Q: What does r2SCAN+SOC give for the (10-10) surface of Ti3Ir2In3 (space group P-62m) (6.3 Å film)?
A: The work function φ is 4.32 eV.

Q: What does DFT-r2SCAN give for a substitutional Se impurity at the P site (site 1 of 2) in monoclinic GaAlPSb (space group Pm) (1 in 8)?
A: The energy of substitution is 0.65 eV.

Q: What does DFT-HSE06 give for Cd substituting for Cu in PtNiCuAl3 (space group P3m1) (1 in 6)?
A: The electronic DOS in a window of about ±0.4 eV centered on the Fermi energy is 0.215 states/eV per atom.

Task: estimate the DFT-PBEsol result for the (100) tetragonal LaCo2SiP surface (space group I4mm) (7.9 Å film).
Answer: total magnetic moment per atom 0.00 μ_B/atom

Task: estimate the HISS result for hexagonal LiAgC2 (space group P-6m2).
Answer: calculated band gap 2.59 eV

Task: estimate the DFT-HSE06 result for a (100)-oriented film of WPd3 (about 9 Å thick ({0001} on the underlying hexagonal axes), with Au for the outermost Pd).
Answer: work function φ 5.20 eV

Task: estimate the DFT-r2SCAN result for tetragonal KNaSmTaO5 (space group P4/nmm).
Answer: largest atomic spin magnetic moment 4.889 Bohr magnetons

Q: What does HISS give for the (110) tetragonal Ir2AuZn3 surface (space group P4/mmm) (4.4 Å film)?
A: The electronic DOS in a window of about ±0.2 eV centered on the Fermi energy is 0.480 states/eV per atom.

Task: estimate the DFT-HSE06 result for Cd4As5P3 (space group P1).
Answer: calculated band gap 1.91 eV

Q: What does PET-MAD-S 1.6 (machine-learned potential) give for monoclinic Y4SnTe4 (space group C2/m)?
A: The average volume per atom is 33.1 A^3/atom.

Task: estimate the DFT (LDA) result for a sheet of PdSeS (space group P3m1) (1 layer) (remark: doubtful).
Answer: valence band maximum below the vacuum level 5.43 eV

Q: What does DFT-r2SCAN give for a substitutional Zn impurity at the Au site in delta-AuSn (1 in 16)?
A: The energy of substitution is 0.29 eV.

Q: What does v2-sregTM give for PtPd3Te8 (space group P-3m1)?
A: The electronic DOS in a window of about ±0.4 eV centered on the Fermi energy is 0.467 states/eV per atom.

Q: What does BLYP give for a substitutional Hf impurity at the Ta site in tetragonal TiTaMoAl (space group P4mm) (1 in 8) (remark: doubtful: it includes the strain energy of another functional's geometry)?
A: The energy of substitution is -0.10 eV.

Q: What does AM05 give for a neutral vacancy on the Cd sublattice (next to 4 Te) in orthorhombic ordered CdS0.4Te0.6 (space group Imm2) (30-atom cell)?
A: The calculated largest gap near E_F is 0.478 eV and the calculated E_gap (HOMO-LUMO) is 0.000 eV.

Q: What does DFT-PBEsol give for a neutral Ir vacancy in IrCuO4 (space group I41md) (24-atom cell)?
A: The electronic DOS in a window of about ±0.4 eV centered on the Fermi energy is 0.627 states/eV per atom.